1. chlorinated monoclinic HfO2(-111) surface with 2.3 terminal and 6.9 bridging Cl atoms per nm², reaction Mo(CO)6 → Mo(CO)5* + CO, cell footprint 1.31 nm², gas pressure set to 10 Pa: transition-state theory on r2SCAN+rVV10 (remark: not checked against measurements; includes the strain of a crowded layer) Arrhenius activation energy of desorption of the gaseous product (250 °C) 0.07 eV, log10 of the prefactor of desorption of the gaseous product in s⁻¹ (250 °C) 13.6, log10 of the rate constant of desorption of the gaseous product in s⁻¹ (250 °C) 12.9
2. methylated amorphous SiO2 (a model of SiOCH), with 2.8 Si-CH3 and 1.4 OH per nm², carrying the product of O-H* + Ru(dmpd)2 → O-Ru(dmpd)* + Hdmpd, reaction Ru(dmpd)* + H2 → RuH* + Hdmpd, cell footprint 1.45 nm², gas pressure set to 10 Pa: transition-state theory on HSE06-D3(BJ)//r2SCAN+rVV10 (remark: not checked against measurements; one patch of a glass that a learned potential made; the precursor's own reaction is doubtful; the slab may have a lower form) Arrhenius activation energy of desorption of the gaseous product (250 °C) 3.12 eV, log10 of the rate constant of desorption of the gaseous product in s⁻¹ (250 °C) -9.1
3. bare TiN(100) surface, reaction [CH3O]* + Ru(tmm)(CO)3 → [CH3O]Ru(tmm)(CO)2* + CO (Ru(tmm)(CO)3 = tricarbonyl(trimethylenemethane)ruthenium) at a full inhibitor layer of trimethoxy(phenyl)silane (bound by SiPh(OMe)3 → SiC8H11O2* + CH3O*; 1.1 per nm²), cell footprint 1.78 nm², gas pressure set to 10 Pa: transition-state theory on optB88-vdW//r2SCAN+rVV10 (remark: not checked against measurements; with estimated vibrations) Arrhenius activation energy of desorption of the gaseous product (250 °C) 0.67 eV, log10 of the rate constant of desorption of the gaseous product in s⁻¹ (250 °C) 9.7
4. a-Si3N4 slab terminated by NH2 (4.3 nm⁻²) and NH (4.3 nm⁻²), reaction N-H* + Ru(acac)2(CO)2 → N-Ru(acac)(CO)2* + Hacac (Ru(acac)2(CO)2 = bis(acetylacetonato)dicarbonylruthenium), cell footprint 2.33 nm², gas pressure set to 10 Pa: transition-state theory on HSE06-D3(BJ)//r2SCAN+rVV10 (remark: not checked against measurements; its edge-sharing tetrahedra may be unusually reactive; one patch of a glass that a learned potential made; the slab has a lower form) Arrhenius activation energy of desorption of the gaseous product (250 °C) 0.92 eV, log10 of the rate constant of desorption of the gaseous product in s⁻¹ (250 °C) 10.9